Computed values

formula  symmetry  case  functional  remark  result
tetragonal titanium nitride Ti2N  P42/mnm  He_i migration, in the slowest direction, within the (001) plane  PBEsol + harmonic transition-state theory on rescaled r2SCAN geometries and vibrations  not checked against measurements; in at least one functional the barrier is too small to resolve; rough, as the barrier is comparable to kT  common logarithm of the diffusion constant in m² s⁻¹ at 100 °C -16.5; common logarithm of the diffusion constant in m² s⁻¹ at 400 °C -12.3; common logarithm of the diffusion constant in m² s⁻¹ at 800 °C -10.5; Arrhenius activation energy Ea of diffusion at 400 °C 0.68 eV; log10 of the diffusion pre-exponential factor D0 (m²/s) at 400 °C -7.2
orthorhombic titanium silicide TiSi  Pnma  S_i migration, in the slowest direction, along [001]  r2SCAN+rVV10 + harmonic transition-state theory on rescaled r2SCAN geometries and vibrations  not checked against measurements; most of the impurity would be trapped at vacancies, so a measured diffusivity would be lower  common logarithm of the diffusion constant in m² s⁻¹ at 100 °C -36.8; common logarithm of the diffusion constant in m² s⁻¹ at 400 °C -23.1; common logarithm of the diffusion constant in m² s⁻¹ at 800 °C -16.8; Arrhenius activation energy Ea of diffusion at 400 °C 2.28 eV; log10 of the diffusion pre-exponential factor D0 (m²/s) at 400 °C -6.1
an extra C atom in amorphous W4N  -  mean over cells, no tunneling  PBEsol + harmonic transition-state theory on rescaled r2SCAN geometries and vibrations  not checked against measurements; the glass itself settled at a site, which makes this unsure; a cell of the glass isn't fully settled; the settled glass's own saddles weren't calculated, which makes the barrier unsure; a most stable site has a host atom moved to another place, and a lower one may have been missed; for H in metallic glasses such barriers are mostly above the measured ones; a learned potential made the glass; may be off by several orders of magnitude  log10 diff. coeff. (m²/s) at 25 °C -48.3; log10 diff. coeff. (m²/s) at 100 °C -39.9; log10 diff. coeff. (m²/s) at 400 °C -25.0
an extra Cl atom in amorphous Ta4N5  -  mean over cells, no tunneling  r2SCAN + harmonic transition-state theory  not checked against measurements; a most stable site has a host atom moved to another place, and a lower one may have been missed; an unconverged hop may be higher; leaves out a cell with no converged saddle; for H in metallic glasses such barriers are mostly above the measured ones; a learned potential made the glass; may be off by several orders of magnitude  log10 diff. coeff. (m²/s) at 25 °C -77.2; log10 diff. coeff. (m²/s) at 100 °C -63.1; log10 diff. coeff. (m²/s) at 400 °C -38.0